Calculated properties

AuIn4 [#68], (1 1 0) facet, 11.4 Å thick by PBE => D(E) averaged from about 0.2 eV below to about 0.2 eV above E_F 0.397 states/eV per atom